Computed values

We ran GGA-PBEsol on the Mg3TiRh4 (10-10) surface (R-3m) (d_slab = 5.0 Å) and found that its N(E) within ~0.2 eV of EF is 0.560 states/eV per atom.
When MgGa3 (Pm-3m) is calculated with r²SCAN, the N(E) within ~0.2 eV of EF is 0.324 states/eV per atom and the average Fermi velocity is 13.27 10⁵ m/s.
When MgTaNi2 (P4/mmm) is calculated with GGA-PBEsol, the N(E) within ~0.2 eV of EF is 0.575 states/eV per atom, the average Fermi velocity is 3.843 10⁵ m/s, the Hill shear modulus is 53.76 GPa, the Young's modulus (Voigt–Reuss–Hill average) is 139.6 GPa, the second-order elastic constant C11 is 181.7 GPa and the second-order elastic constant C12 is 112.1 GPa.
We ran HSE on the LaPd2GeSb (110) surface (P4/nmm) (d_slab = 8.9 Å) and found that its N(E) within ~0.2 eV of EF is 0.443 states/eV per atom.
We ran SOGGA on NbSn2S6 (C2/m) and found that its N(E) within ~0.2 eV of EF is 0.233 states/eV per atom.
When the Mg4ScZn5 (110) surface (P4/mmm) (d_slab = 6.9 Å) is calculated with GGA-PBEsol (remark: doubtful: the cells may differ in a second way, such as a distortion that only some of them made, so their differences needn't come from the stated change), the N(E) within ~0.2 eV of EF is 0.595 states/eV per atom.
When a (100) thin film of RhPt2Zn (film thickness ca. 8 Å, Miller indices {110} in the underlying tetragonal lattice, Ir substitution at the outermost Pt positions) is calculated with HSE, the N(E) within ~0.2 eV of EF is 0.626 states/eV per atom.
We ran r2SCAN+SOC on the YTaN2 (11-20) surface (P63/mmc) (d_slab = 7.9 Å) and found that its N(E) within ~0.2 eV of EF is 0.258 states/eV per atom.
When the (110) surface of YScRhPt (P4mm) (7.0 Å film) is calculated with DFT-LDA (remark: doubtful), the N(E) within ~0.2 eV of EF is 0.676 states/eV per atom.
When Hf3RuPd2 (P4/mmm) is calculated with r2SCAN-L, the N(E) within ~0.2 eV of EF is 0.676 states/eV per atom.
When the (010) surface of Ti2V2C3 (C2/m) (4.5 Å film) is calculated with HSE, the N(E) within ~0.2 eV of EF is 0.415 states/eV per atom.
We ran HSE on the LaZrPd2 (110) surface (P4/mmm) (d_slab = 4.7 Å) and found that its N(E) within ~0.2 eV of EF is 0.585 states/eV per atom.
We ran r²SCAN on the (110) surface of MgPtPdAl (F-43m) (17.4 Å film) and found that its N(E) within ~0.2 eV of EF is 0.378 states/eV per atom.
When the (11-20) surface of Au3Ag3In2 (P3m1) (7.4 Å film) is calculated with WC, the N(E) within ~0.2 eV of EF is 0.299 states/eV per atom.
When the Ti2BN (100) surface (Cmcm) (d_slab = 7.8 Å) is calculated with HSE, the N(E) within ~0.2 eV of EF is 0.318 states/eV per atom.
When Hf3Fe2In (P4/mmm) is calculated with r²SCAN, the N(E) within ~0.2 eV of EF is 0.547 states/eV per atom.
When KNaCd2Sb2 (P-3m1) is calculated with GGA-PBEsol, the N(E) within ~0.2 eV of EF is 0.062 states/eV per atom, the Hill shear modulus is 15.65 GPa, the Young's modulus (Voigt–Reuss–Hill average) is 38.89 GPa, the second-order elastic constant C11 is 75.21 GPa, the second-order elastic constant C12 is 25.25 GPa and the second-order elastic constant C13 is 12.64 GPa.
When the (110) surface of Zr2Ru3PdSi3 (Amm2) (5.3 Å film) is calculated with r²SCAN, the N(E) within ~0.2 eV of EF is 0.533 states/eV per atom.
When the Ba2Zn (110) surface (I4/mmm) (d_slab = 5.7 Å) is calculated with GGA-PBEsol, the N(E) within ~0.2 eV of EF is 1.244 states/eV per atom.
When the Rh2Pt (100) surface (I4/mmm) (d_slab = 6.8 Å) is calculated with HSE, the N(E) within ~0.2 eV of EF is 0.978 states/eV per atom.
We ran HLE17 on the Hf2Rh2Au (100) surface (P4/mbm) (d_slab = 7.4 Å) (remark: doubtful) and found that its N(E) within ~0.2 eV of EF is 0.686 states/eV per atom.
We ran r²SCAN on the Sc4Zr5 (110) surface (I4/mmm) (d_slab = 6.7 Å) and found that its N(E) within ~0.2 eV of EF is 1.793 states/eV per atom.
We ran r2SCAN+D3(BJ) on CaRhAsF (P4/nmm) and found that its N(E) within ~0.2 eV of EF is 0.448 states/eV per atom.
We ran r²SCAN on Fe5Ga (Cmmm) and found that its N(E) within ~0.2 eV of EF is 0.532 states/eV per atom, its spin polarization near EF is -36.02 % and its maximum spin magnetic moment on a single atom is 2.806 μ_B.
We ran HSE on the ZrNb2WN4 (11-20) surface (P3m1) (d_slab = 5.9 Å) and found that its N(E) within ~0.2 eV of EF is 0.317 states/eV per atom.
When the (11-20) surface of Ru2Ir2CuAl3 (R-3m) (10.5 Å film) is calculated with v2-sregTM, the N(E) within ~0.2 eV of EF is 0.876 states/eV per atom.
We ran GGA-PBEsol on the Hf2Al (100) surface (I4/mcm) (d_slab = 6.8 Å) and found that its N(E) within ~0.2 eV of EF is 0.862 states/eV per atom.
When the (100) surface of UIrSi3 (I4mm) (6.2 Å film) is calculated with PBEsol+D3(BJ), the N(E) within ~0.2 eV of EF is 1.648 states/eV per atom, the spin polarization near EF is 63.71 % and the maximum spin magnetic moment on a single atom is 2.062 μ_B.
We ran GGA-PBEsol on SrIrPdGa2 (P4/nmm) and found that its N(E) within ~0.2 eV of EF is 0.501 states/eV per atom.
We ran GGA-PBEsol on the Sn5Te6 (110) surface (C2/m) (d_slab = 6.2 Å) and found that its N(E) within ~0.2 eV of EF is 0.488 states/eV per atom.
When the Hf3Cu4Si2 (10-10) surface (P-62m) (d_slab = 5.4 Å) is calculated with HSE, the N(E) within ~0.2 eV of EF is 0.519 states/eV per atom.
When the Cu2Sn3 (0001) surface (P63/mmc) (d_slab = 6.3 Å) is calculated with DFT-LDA, the N(E) within ~0.2 eV of EF is 0.622 states/eV per atom.